Simulation summary

Crystal, Symmetry, System, Method, Remark, Segregation energy per Co atom from the bulk to the relaxed fracture surface (negative for an embrittler) [eV], Relative change in relaxed cleavage energy compared with the pristine crystal [%]
Ru (ruthenium), P63/mmc, "decohesion at a (0001) layer of cobalt atoms substituting for ruthenium, 7.9 Co per nm² or 1 per 2 primitive cells of the plane, neutral cell, cut between atomic planes 2.13 Å apart", r2SCAN meta-GGA, this method missed its lab check, -0.37, -8.1